Calculated properties

With optB86b-vdW, we obtain for Al substituting for Cd (Al_Cd) in CdCuNaS2 (P3m1) (1 of 9 replaced) (remark: doubtful: it includes the strain energy of another functional's geometry) a substitution energy E_sub of -0.2 eV.
With hybrid DFT (HSE06), we obtain for Ag3Pd (100) (Pmmn) (slab thickness = 7.0 Å) a calculated energy band gap of 0.0 eV.
With r2SCAN+SOC, we obtain for the (11-20) surface of La3Bi2S (P-3m1) (4.5 Å film) a density of states N(E) averaged over approximately EF ± 0.2 eV of 0.476 states/eV per atom.
Calculations on PtSnTiS6 (Cm) with rVV10 yield a wavenumber of the lowest-lying optical phonon at the Brillouin zone centre (negative if imaginary) of -61.10 cm-1.
With MACE-MPA-0 (machine-learned potential), we obtain for Ru substituting for Hf in HfNi2Si2 (I4/mmm) (1 in 5) a substitution energy E_sub of 3.1 eV.
With DFT (PBEsol), we obtain for Zn3AuIr2 (P4/mmm) a ΔEf of -0.2 eV atom⁻¹.
Calculations on the neutral N interstitial (N_i) in Al3PtTa2 (R-3m) (vs. pure elements, 24 atoms/cell) with hybrid DFT (HSE06) (remark: doubtful: it includes the strain energy of another functional's geometry) yield a defect formation enthalpy ΔHf of 0.6 eV.
Calculations on IrB3 (P-6m2) with SG4 yield a calculated energy band gap of 0.0 eV.
Calculations on the (010) surface of Cd2ZnTe3 (Cc) (6.7 Å film) with vdW-DF2 yield a calculated Eg (direct) of 1.298 eV.
Calculations on Nb4VRu3 (Cmmm) with PET-OMat-S (machine-learned potential) yield a ΔEf of -0.2 eV atom⁻¹.
Calculations on Re substituting for Sn in CaSnO3 (R-3) (1 in 8) with hybrid DFT (HSE06) (remark: doubtful: it includes the strain energy of another functional's geometry) yield a substitution energy E_sub of 1.4 eV.
With hybrid DFT (HSE06), we obtain for Rh2FeTi3 (110) (P4/mmm) (slab thickness = 8.2 Å) a calculated energy band gap of 0.0 eV.
With DFT (PBEsol), we obtain for I substituting for Te (site 2 of 6) in CsSiTe3 (Cc) (1 in 24) a substitution energy E_sub of 0.1 eV.
With hybrid DFT (HSE06), we obtain for Ru substituting for Rh (Ru_Rh) (site 1 of 4) in ZnRh9Mg2 (P4/mmm) (1 of 36 replaced) a substitution energy E_sub of 0.8 eV.
Calculations on Cu2MgSiSSe3 (010) (Cm) (slab thickness = 11.9 Å) with PBEsol+D3 yield an EA of 3.8 eV.
With mBEEF, we obtain for ordered HgSe0.5Te0.5 (110) (Pmn2_1) (slab thickness = 4.0 Å) a VBM depth below vacuum of 5.9 eV.
Calculations on Ag substituting for Ta (Ag_Ta) in tantalum tetratelluride (C2/c) (1 of 6 replaced) with DFT (LDA) (remark: doubtful: it includes the strain energy of another functional's geometry) yield a substitution energy E_sub of 3.2 eV.
With vdW-DF-cx, we obtain for WHfO4 (P4/nmm) a calculated energy band gap of 0.0 eV.
Calculations on the (110) surface of Hf2MnRh (Fm-3m) (4.5 Å film) with PBEsol+DMFT yield a maximum PM-phase persistent d-shell moment of 1.704 μ_B, a largest instantaneous d-shell magnetic moment of 2.515 μ_B and a mass enhancement m*/m of 2.401.
With DFT (LDA), we obtain for Pb substituting for Sn (Pb_Sn) in SnRh3Sr2 (R-3m) (1 of 4 replaced) a density of states N(E) averaged over approximately EF ± 0.4 eV of 0.638 states/eV per atom.
With DFT (r2SCAN), we obtain for MgYAgCu (F-43m) a density of states N(E) averaged over approximately EF ± 0.4 eV of 0.623 states/eV per atom.
With hybrid DFT (HSE06), we obtain for the neutral Cr vacancy (V_Cr) in Zn2Co2Cr (I4/mmm) (vs. pure elements, 25 atoms/cell) (remark: doubtful: it includes the strain energy of another functional's geometry) a defect formation enthalpy ΔHf of 1.1 eV.
Calculations on AlVF5 (001) (Immm) (slab thickness = 11.3 Å) with hybrid DFT (HSE06) yield a VBM depth below vacuum of 7.2 eV.
Calculations on the (110) surface of K3BAs2 (C2/c) (19.0 Å film) with HLE16 yield an EA of 1.5 eV.
With DFT (PBEsol), we obtain for ordered Rb0.5K0.5SbS2 (C2) a transverse wave speed cT in a polycrystalline solid of 1.546 km s⁻¹ and a Debye temperature from elastic wave velocities of 164.5 K.
Calculations on ordered Ba0.5Ca0.5O (Pnma) with DFT (r2SCAN) yield a V/N of 18 Å³ per atom.
Calculations on Ni2CoFe3Mn6 (Cm) with hybrid DFT (HSE06) (remark: doubtful: it includes the strain energy of another functional's geometry) yield a mixing energy relative to Mn2FeNi and Mn2FeCo in the Cm structure of -929.2 meV/atom.
Calculations on TcUC2 (001) (Pnma) (slab thickness = 5.5 Å) with HSEsol yield a density of states N(E) averaged over approximately EF ± 0.2 eV of 0.538 states/eV per atom.
Calculations on Al substituting for Fe (next to 4 Co and 4 Fe) in Fe7Co2 (P-3m1) (1 in 28) with DFT (r2SCAN) yield a density of states N(E) averaged over approximately EF ± 0.4 eV of 0.497 states/eV per atom, a spin polarization P close to the Fermi level of -42.57 %, a total magnetization of the cell of 85.43 μ_B and a maximum local spin moment of 2.902 μ_B.
Calculations on the (001) surface of FeCo5Ga6 (Immm) (18.1 Å film) with DFT (r2SCAN) yield an average nearest-neighbor distance ⟨dNN⟩ of 2.435 Å, a slab thickness d between the centres of the outermost atoms of 16.38 Å and a closest atom–atom distance of 2.380 Å.
With r2SCAN+SOC, we obtain for Pd3Tl2Se2 (R-3m) a calculated energy band gap of 0.0 eV.
Calculations on Cu2MgSe2 (11-20) (R-3m) (slab thickness = 11.7 Å) with PBEsol+D3 yield a calculated energy band gap of 0.7 eV.